Computed values

HSE06-D3(BJ)//r²SCAN+rVV10 run on (001)-oriented Si with an otherwise Cl-saturated 2×1 surface reconstruction, reaction SiH3Cl(g) → SiH3* + Cl* (dissociative adsorption) at the two atoms of one dimer (bare Si and bare Si), in-plane supercell area of 2.36 nm² (remark: not checked against measurements) finished: energy change on reactant adsorption (adsorbed minus separated) = -0.82 eV, ΔE from reactants at infinite separation to product = -2.55 eV
r²SCAN+rVV10 run on amorphous SiO2 with a surface OH density of 4.1 nm⁻², etch step (*O)2SiF2 + CF4(g) → (*O)SiF3 + *OCF3 (CF4 breaking the Si-O back bond; once the site has reacted with 1 HF), 1.45 nm² slab cell, reaction at the Si with starting bonds of 1.57 and 1.58 Å to F and 1.60 and 1.61 Å to O, of which the 1.61 Å one is cleaved (remark: not checked against measurements; one patch of a glass that a learned potential made; one site of one small amorphous model; the surface is metastable, as it has a lower form) finished: energy change on adsorption of the intact reactant (negative if bound) = -0.35 eV, energy of the product state with respect to the non-interacting reactants = -0.43 eV, product energy relative to the separated reactants at the best site found = -0.58 eV
rev-vdW-DF2//r²SCAN+rVV10 run on Ge(111):H (1 H per top Ge), etch step (*Ge)3GeH + H2(g) → (*Ge)2GeH2 + *GeH (H2 breaking the Ge-Ge back bond), simulation cell of 1.25 nm² (remark: not checked against measurements) finished: energy change on adsorption of the intact reactant (negative if bound) = -0.03 eV, energy of the product state with respect to the non-interacting reactants = 1.12 eV
RPBE//r²SCAN+rVV10 run on amorphous Si3N4 with NH2 and NH surface densities of 4.3 and 4.3 nm⁻², etch step (*N)2SiF2 + HF(g) → (*N)SiF3 + *NH (HF breaking the Si-N back bond, with a neighbouring group of the surface as the proton's relay; once the site has reacted with 1 HF; the site also has a dative bond to *NH), at the Si that starts bonded to F at 1.64, F at 1.68, N at 1.86, N at 1.96 and N at 1.97 Å, whose 1.86 Å bond breaks, 1.16 nm² cell (remark: not checked against measurements; one patch of a glass that a learned potential made; one site of one small amorphous model; the surface is metastable, as it has a lower form) finished: energy change on adsorption of the intact reactant (negative if bound) = -0.49 eV, product energy relative to the separated reactants at the best site found = -3.73 eV
HSE06-D3(BJ)//r²SCAN+rVV10 run on m-HfO2(-111) fluorinated to 18.3 F per nm², ligand transfer F* + Ga(NMe2)3 → NMe2* + GaF(NMe2)2, which hands NMe2 to a top Hf atom (originally bonded to 5 F and 3 O), surface area of 1.31 nm² per cell (remark: not checked against measurements; the starting site has a lower form; the surface is metastable, as it has a lower form) finished: energy of adsorption before the reaction step (negative if bound) = -1.19 eV, net reaction energy including product desorption, relative to the separated reactants = 0.34 eV, ΔE from separated reactants to adsorbed products, prior to desorption = -1.51 eV, desorption energy of the gaseous reaction product = 1.85 eV, reaction energy from the separated reactants to the separated products, in the surface's lowest form found = 0.18 eV
HSE06-D3(BJ)//r²SCAN+rVV10 with a CCSD(T) cluster correction run on H/Si(110) surface, H-covered everywhere but the reaction site, reaction SiH2Cl2(g) → SiHCl2* + H* (dissociative adsorption) at two bonded surface atoms (bare Ge and bare Ge), A = 1.25 nm² per surface cell (remark: not checked against measurements) finished: energy of adsorption before reaction, with negative values for bound states = -0.44 eV, overall reaction energy, from the separated reactants to the product = -1.96 eV
RPBE//r²SCAN+rVV10 run on H-passivated GaN(0001), reaction GaH(g) + H* → GaH2* (insertion in a surface bond) at a surface Ga atom, 0.75 ML H coverage, 1.05 nm² surface cell (remark: not checked against measurements) finished: energy of adsorption before reaction, with negative values for bound states = -1.90 eV, overall reaction energy, from the separated reactants to the product = -1.63 eV
ωB97M-V//r²SCAN+rVV10 run on clean AlN(0001)-2×2 with Al adatoms, reaction C3H8(g) → CH(CH3)2* + H* (dissociative adsorption; CH(CH3)2 goes to the Al rest atom and H to the Al adatom) at an adatom and the nearest rest atom (bare Al and bare Al), 1.00 nm² cell (remark: not checked against measurements) finished: energy of adsorption before reaction, with negative values for bound states = -0.33 eV, overall reaction energy, from the separated reactants to the product = -0.81 eV